Mg3Ru2PtSn3 intermetallic (No. 189) was studied in DFT-PBEsol, where its theoretical band gap E_g equals 0.00 eV. Within r2SCAN+D3(BJ), a sheet of Zr4SnSe10 (C2/m) (1 layer) is found to have a theoretical band gap E_g of 0.68 eV. Within PBEsol+SOC, the tantalum iron boride TaFeB4 (No. 191) is found to have a theoretical band gap E_g of 0.00 eV. The (0 1 0) surface of NbW3Mo intermetallic (No. 42) (4.5 Å film) was studied in DFT-r2SCAN, where its theoretical band gap E_g equals 0.00 eV. Within SG4, Au3Zn intermetallic (No. 221) is found to have a theoretical band gap E_g of 0.00 eV. Within HISS, a (100) film of MgHfBi (about 11 Å thick ({110} on the underlying tetragonal axes), with Hg for the outermost Mg) is found to have a theoretical band gap E_g of 0.00 eV. Within r2SCAN+D4, Cd5SSe2Te2 (0 1 0) (No. 8) (8.8 Å film) is found to have a theoretical band gap E_g of 1.80 eV. Within QSGW, SnGe2SiO8 (No. 10) is found to have a theoretical band gap E_g of 5.40 eV. LaY2Ni9 intermetallic (No. 166) was studied in DFT-PBEsol, where its theoretical band gap E_g equals 0.00 eV. Within DFT-HSE06, the (101) surface of U2N2Te (I4/mmm) (7.3 Å film) (remark: doubtful) is found to have a theoretical band gap E_g of 1.34 eV. Within optB88-vdW, CsRu2As2 (I4/mmm) is found to have a theoretical band gap E_g of 0.00 eV. Within DFT-HSE06, a (100)-oriented film of scandium palladium silicide Sc2PdSi2 (about 13 Å thick (on the ordered crystal's own axes), with Mg for the outermost Sc) is found to have a theoretical band gap E_g of 0.00 eV. Within DFT-r2SCAN, the (1 1 0) surface of ZrPdIn2 intermetallic (No. 123) (4.5 Å film) is found to have a theoretical band gap E_g of 0.00 eV. The (100) surface of Al3B2As5 (Imm2) (7.4 Å film) was studied in HISS, where its theoretical band gap E_g equals 1.40 eV. Within DFT-PBEsol, the (1 0 0) surface of IrPd3 intermetallic (No. 139) (7.8 Å film) is found to have a theoretical band gap E_g of 0.00 eV. Within r2SCANh, Cu4C4N4TeSeS2 (No. 8) is found to have a theoretical band gap E_g of 2.76 eV.